At the RPBE level, ZrN in Fm-3m (in compression along [100], other stresses relaxed) shows a σ_true (compression positive) at compressive strain ε = 0.8% of 3.72 GPa, a σ_true (compression positive) at compressive strain ε = 2% of 10.1 GPa, a σ_true (compression positive) at compressive strain ε = 4% of 23.0 GPa, a σ_true (compression positive) at compressive strain ε = 6% of 39.4 GPa, a σ_true (compression positive) at compressive strain ε = 8% of 59.1 GPa and a σ_true (compression positive) at compressive strain ε = 10% of 82.9 GPa.

At the r²SCAN level, GeTe in R3m (polar rhombohedral structure, in compression along [2-1-10], other stresses relaxed) (remark: past the first instability in r2SCAN) shows a σ_true (compression positive) at compressive strain ε = 14% of 9.75 GPa, a σ_true (compression positive) at compressive strain ε = 16% of 12.8 GPa, a σ_true (compression positive) at compressive strain ε = 18% of 15.7 GPa, a σ_true (compression positive) at compressive strain ε = 19% of 16.4 GPa, a σ_true (compression positive) at compressive strain ε = 19.5% of 16.1 GPa and a σ_true (compression positive) at compressive strain ε = 20% of 14.3 GPa.